DFT results

* solid Ta(iPr-amd)(C5Me5)(NtBu), molecular solid, space group P212121, 4 formula units in the primitive cell: rev-vdW-DF2 mean Ta-N bond length 2.062 Å, mean Ta-C bond length 2.460 Å, nearest C–C distance between neighbouring molecules 3.19 Å, shortest non-bonded C...H distance between molecules 2.70 Å, nearest H–H distance between neighbouring molecules 2.16 Å